DFT results

CdI2-type VI2 in P-3m1, -3% uniaxial strain along [1-100] by GAM -> maximum local spin moment 2.798 μB
CaMnTe2O8 in C2/m by optB88-vdW -> maximum local spin moment 2.629 μB
tetragonal silver chromium bismuth bromide AgCr₂BiBr₈ in I422 by r2SCAN meta-GGA (remark: not the ground state; doubtful: two programs disagree under PBEsol) -> maximum local spin moment 3.682 μB
tetragonal MnFr₂I₂Cl₄ in I4/mmm by r2SCAN+SOC -> maximum local spin moment 3.379 μB, max. abs. orbital moment on a single atom 0.015 μB
trigonal Ce₂O₂Te in P3̄m1 by HISS -> maximum local spin moment 0.939 μB
Mg3NiO4 in Pm-3m, -1.5% uniaxial strain along [110] by DD-RSH-CAM -> maximum local spin moment 1.816 μB
trigonal MoTaS₃Te in P3m1, -2% biaxial strain parallel to (0001) by HSE06+D3(BJ) (remark: doubtful: the run may have ended in a false, metastable or unconverged electronic or spin state) -> maximum local spin moment 0.010 μB
rhombohedral rubidium chromium selenide RbCrSe₂ in R3m by DFT (PBEsol) -> maximum local spin moment 2.984 μB
trigonal intermetallic Li₃CeBi₂ in P3̄m1 by DFT (PBEsol) -> maximum local spin moment 0.944 μB
rhombohedral barium strontium manganese oxide Ba₂SrMn₂O₈ in R3̄m, -0.75% biaxial strain parallel to (0001) by DFT (PBEsol) -> maximum local spin moment 1.436 μB, E_strained − E_unstrained 0.675 meV/atom, half-trace of the in-plane stress tensor (compression negative) -0.993 GPa
hexagonal molybdenum vanadium selenide MoVSe₄ in P6̄m2 by DFT (PBEsol) -> maximum local spin moment 1.177 μB
rhombohedral cesium erbium sulfide CsErS₂ in R3̄m, -2.4% biaxial strain parallel to (0001) by DFT (PBEsol) -> maximum local spin moment 2.794 μB, E_strained − E_unstrained 8.510 meV/atom, half-trace of the in-plane stress tensor (compression negative) -2.112 GPa
GdTaO4 in P2/c, +2% biaxial strain in the (001) plane, other dimensions held by DFT (PBEsol) -> maximum local spin moment 6.874 μB, E_strained − E_unstrained 10.09 meV/atom, half-trace of the in-plane stress tensor (compression negative) 6.128 GPa
trigonal intermetallic IrPt₅Ni₃ in P31m by DFT-LDA (remark: doubtful: the smearing may have much effect on the result) -> maximum local spin moment 0.528 μB
rhombohedral zinc chromium fluoride ZnCrF₆ in R3̄ by MS-B86bl -> maximum local spin moment 2.006 μB
trigonal indium manganese gallium fluoride InMnGaF₆ in P312, -3% biaxial strain parallel to (0001) by DFT (PBEsol) -> maximum local spin moment 4.324 μB, E_strained − E_unstrained 8.348 meV/atom, half-trace of the in-plane stress tensor (compression negative) -2.700 GPa